Simulation summary

Within GGA-PBEsol, radium thorium nitride (RaThN₂) [No. 194] is found to have a calculated largest eigenvalue gap in the neighborhood of the Fermi level of 0.264 eV and a calculated E_LUMO − E_HOMO of 0.264 eV.
Within HSEsol, a neutral H vacancy in a sheet of LiH2N (48-atom cell) is found to have an ionization potential of 5.22 eV.
Within HSEsol, intermetallic RuNi [No. 156] is found to have a calculated band gap of 0.00 eV.
Within GGA-PBEsol, Ir substituting for Pt in Pt2NiZn [I4/mmm] (1 in 16) is found to have a density of states within about 0.4 eV of the Fermi energy of 0.920 states/eV per atom, a spin polarization ratio near the Fermi energy of -33.95 %, a net μ_spin per cell of 7.91 μ_B and a largest single-site spin moment (m_max) of 0.677 μ_B.
Within HSE, intermetallic La₂Pt₂Au [No. 127] is found to have a density of states within about 0.4 eV of the Fermi energy of 0.482 states/eV per atom.
Within HSE, intermetallic HfPtCuIn(110) surface [No. 216] (film thickness 4.6 Å) is found to have a calculated band gap of 0.00 eV.
magnesium vanadium germanide (MgVGe) [No. 129] was studied in AM05 (remark: doubtful: it includes the strain energy of another functional's geometry), where its formation enthalpy equals -0.25 eV atom⁻¹.
strontium yttrium lutetium fluoride (SrYLuF₈) [No. 5] was studied in PET-MAD-S 1.6 (machine-learned potential), where its formation enthalpy equals -4.42 eV atom⁻¹.